Na4AgAuAs2 (C2/m, No. 12) was studied in r²SCAN shifted to the HSE06 gap, where its computed absorption edge offset above Eg equals 0.25 eV and its direct-transition absorption coefficient α(589 nm) equals 25 per μm.
The 197Au Mössbauer spectrum of Sc3AuAl3Sn2 (P-62m) was studied in r²SCAN, where its electric quadrupole splitting at the gold nucleus equals -0.91 mm/s, its Vzz at the Au nucleus equals -8.54 ×10²¹ V/m² and its electric field gradient asymmetry η at the gold nucleus equals 0.00.
Within r²SCAN, Tl3Np2O7 (P-1, No. 2) is found to have a magnetization M of 0.00 μB per atom.
Within r²SCAN + SOC, MgZr2Co2 (Immm, No. 71) is found to have a magnetic anisotropy constant K of 0.11 MJ/m³ and a magnetic anisotropy energy (MAE) of 0.029 meV per magnetic atom.
GaGeAsSe (P3m1, No. 156) was studied in r²SCAN+rVV10, where its 298 K rms displacement ⟨u_c²⟩^(1/2) of selenium atoms equals 0.132 Å and its square root of the mean-square displacement (MSD) of Se along an axis normal to c at 298 K equals 0.098 Å.
Within r²SCAN+rVV10, C15H14F3N3O3 (P-1, No. 2) is found to have an average partial charge on hydrogen by Bader partitioning of 0.04 e.
Ba6Au2Ga (Fmmm, No. 69) was studied in r²SCAN+rVV10, where its shortest Ba–Au distance equals 3.38 Å and its shortest Ba–Ga distance equals 3.43 Å.
Hole carriers in Y3Pd2Si3 (Cmcm, No. 63) was studied in r²SCAN + SOC (remark: The undoped crystal's own electrons and holes change the coefficient by 10 μV/K or more up to 10²¹ per cm³ at 300 K, up to 10²¹ at 600 K and up to 10²¹ at 900 K, and the second set's often at heavier doping and lower temperature too. Those values hang on the overlap, and on giving electrons and holes the same relaxation time. HSE06 gives these bands no gap), where its peak relaxation-time-normalized power factor at room temperature equals 0.27 ×10¹⁰ W/(m K² s) and its peak relaxation-time-normalized power factor at 900 K equals 2.9 ×10¹⁰ W/(m K² s).